Simulation summary

- gaseous Cu(Me-amd)2⁺, triplet, cation of: bis(N,N'-dimethylacetamidinato)copper: ωB97M-V//ωB97X-D3(BJ) (remark: the singlet is spin-contaminated, so the true gap is probably about twice this; a ground state's spin is unsure) electronic energy difference (singlet minus triplet) 0.06 eV